With AM05, we obtain for Pd2AgSb (Fm-3m) (remark: doubtful: it includes the strain energy of another functional's geometry) a formation energy per atom of -0.29 eV atom⁻¹. Calculations on Ca4BiTe2Br (Cccm) with r2SCAN+D4 (remark: doubtful: it includes the strain energy of another functional's geometry) yield a formation energy per atom of -1.73 eV atom⁻¹. Calculations on a sheet of SnGeSSe3 (P21/m) (1L) with MACE-MPA-0+D3(BJ) (machine-learned potential) yield a formation energy per atom of -0.24 eV atom⁻¹. With PBEsol, we obtain for CuHg2GaTe3S (Cm) a formation energy per atom of -0.21 eV atom⁻¹.